r2SCAN+rVV10 gives the band of the Ge-Si stretch of SiH3 bonded to Ge (mixed with the motion of the slab's own bonds; one mode per cell) at the reacting site after the step SiH4(g) → SiH3* + H* (at neighbouring atoms of two dimers in one row (bare Ge and bare Ge)) on bare Si(001) slab with the (2×1) reconstruction (2.4 nm² surface cell) (remark: the product may have lower forms) a harmonic frequency ω of 352 cm-1 and an ω_harm (D in place of H) of 341 cm-1.
r2SCAN+rVV10 predicts that the band of the O-H stretch of OH bonded to Si (one mode per cell) at the reacting site before the step O-SiH3* + H2O → O-SiH2(OH)* + H2 (earlier: SiH3(NiPr2) binds at O-H and loses NiPr2 as HNiPr2) on hydroxylated α-cristobalite SiO2(101) (single silanols, 4.9 OH/nm²) (1.6 nm² surface cell) (remark: such values missed their lab check in r2SCAN+rVV10) has a harmonic frequency ω of 3764 cm-1, a Morse estimate of the anharmonic vibrational wave number of 3569 cm-1 and an ω_harm (D in place of H) of 2742 cm-1.